First-principles data

Calculations on Sr-åkermanite (MgO$_{7}$Si$_{2}$Sr$_{2}$) (space group P$\bar{4}$2$_{1}$m) with r2SCAN, of the electrons alone, at long wavelengths yield a birefringence δ of 0.013 and a refr. index of 1.647.
Calculations on HfN$_{5}$Y$_{4}$ (space group C2/m) with r2SCAN meta-GGA yield a shear modulus G of 142 GPa and a Young's modulus of elasticity of 339 GPa.